Calculated properties

Bi$_{2}$CuMnO$_{6}$ [C2] | r2SCAN+U (remark: without LO-TO splitting) | top optical phonon 622 cm-1
Sr$_{2}$Ag$_{3}$RuO$_{6}$ [C2/m] | DFT (r2SCAN) (remark: has imaginary modes; without LO-TO splitting) | top optical phonon 657 cm-1
Zn2MnV3O8 [C2/m] | r2SCAN+U (remark: has imaginary modes; without LO-TO splitting) | top optical phonon 673 cm-1
Y$_{3}$Ni$_{4}$B$_{4}$C$_{3}$ [I4/mmm] | DFT (r2SCAN) (remark: without LO-TO splitting) | top optical phonon 1276 cm-1
KLi$_{6}$IrO$_{6}$ [R-3m] | DFT (r2SCAN) (remark: without LO-TO splitting) | top optical phonon 679 cm-1
LaInWO$_{6}$ [P-31c] | DFT (r2SCAN) (remark: without LO-TO splitting) | top optical phonon 790 cm-1
PdIrF6 [R-3] | DFT (r2SCAN) (remark: without LO-TO splitting) | top optical phonon 578 cm-1
SrCa$_{2}$O$_{3}$ [P-3m1] | DFT (r2SCAN) (remark: without LO-TO splitting) | top optical phonon 503 cm-1
gray As [R-3m] | r2SCAN+rVV10 (remark: without LO-TO splitting) | top optical phonon 261 cm-1; vs measured: highest zone-centre phonon 257 cm⁻¹ (A1g mode, crystalline As, Raman spectroscopy)
Nb$_{3}$B$_{4}$ [Immm] | DFT (r2SCAN) (remark: without LO-TO splitting) | top optical phonon 749 cm-1
C3H9AlCl3P [P21/m] | r2SCAN+rVV10 (remark: without LO-TO splitting) | top optical phonon 3141 cm-1
(NH4)2CuCl4·2H2O [P42/mnm] | r2SCAN+rVV10 (remark: has imaginary modes; without LO-TO splitting) | top optical phonon 3381 cm-1
Sr3Cu2Fe2O5S2 [I4/mmm] | DFT (r2SCAN) (remark: without LO-TO splitting) | top optical phonon 732 cm-1
Mg$_{6}$ZnVO$_{8}$ [P4/mmm] | r2SCAN+U (remark: without LO-TO splitting) | top optical phonon 633 cm-1
Lu$_{2}$Ta$_{2}$O$_{7}$ [Fd-3m] | DFT (r2SCAN) (remark: has imaginary modes; without LO-TO splitting) | top optical phonon 724 cm-1
Bi$_{2}$CuFeO$_{6}$ [R3] | r2SCAN+U (remark: without LO-TO splitting) | top optical phonon 598 cm-1